| crystal | symmetry | method | remark | bulk modulus K [GPa] |
|---|---|---|---|---|
| Ti2V3Fe | R-3m | HSE06 | - | 196 |
| TaW4Zr | P6_3mc | PBEsol | - | 247 |
| MoS2Se2W | C2/m | SevenNet-l3i5+D3(BJ) (machine-learned potential) | - | 59 |
| Al3InN10Sc4Y2 | C2/m | SevenNet-0 (machine-learned potential) | - | 196 |
| Ni2Pd | P-3m1 | PBEsol | - | 215 |
| GaMgPd | I4mm | PBEsol | - | 93 |
| CSiV3 | Pnma | PBEsol | - | 228 |
| Al3Cu2HfNiSc2 | Amm2 | PBEsol | - | 120 |
| Hf9Ti3Ga4N2 | I4mm | PET-OMAD-S (machine-learned potential) | - | 125 |
| Al2Cd4Fe | C2/m | MACE-MPA-0 (machine-learned potential) | - | 59 |
| AuMg8Rh2 | C2/m | MACE-MPA-0 (machine-learned potential) | - | 59 |
| LiNaTe | P-62m | SevenNet-0 (machine-learned potential) | - | 20 |
| Rh4Sc4Y5 | I4/m | PBEsol | - | 80 |
| Ge3Si2Sn | C222_1 | GFN1-xTB (tight binding) | - | 75 |
| Ga2O2Sc5Y | Amm2 | PBEsol | - | 101 |
| Au12In3Sb | Fmm2 | PET-OMat-S (machine-learned potential) | - | 108 |
| HfPb2Pt5 | I4/mmm | r2SCAN | - | 164 |
| La3YSn4 | Cm | MACE-MPA-0 (machine-learned potential) | - | 54 |
| SrPtAl3 | Fmm2 | r2SCAN | - | 81 |
| AuBe5-type HfNi5 | - | r2SCAN | - | 205 |
| CuHf4Zn3 | P4/mmm | PET-OMAD-S (machine-learned potential) | - | 120 |
| Ag2SeSiSrTe3 | P1 | r2SCAN | - | 28 |
| AsPt2SnSr | P2_1/m | PET-OMAD-S (machine-learned potential) | - | 97 |
| Al6As4PSb | Cm | PET-OMAD-S (machine-learned potential) | - | 66 |
| Ag2InS4Tl | I-4 | PBEsol | - | 60 |
| MoNbW2 | Immm | MACE-MPA-0 (machine-learned potential) | - | 315 |
| H12LiNa3O24Si8 | P1 | MACE-MPA-0 (machine-learned potential) | - | 43 |
| CrNb2V | C2 | PET-OMat-S (machine-learned potential) | doubtful | 181 |
| Ni2Se3 | R-3c | PET-OMat-S (machine-learned potential) | - | 97 |
| Al3BAs3P | Cm | GFN1-xTB (tight binding) | - | 81 |
| FeMn3Ni4 | I4/mmm | PET-OMat-S (machine-learned potential) | doubtful: it relaxed to a cell whose proportions differ from the given one's by over 8% | 138 |
| Ni3Sr2 | P-3m1 | PBEsol | - | 41 |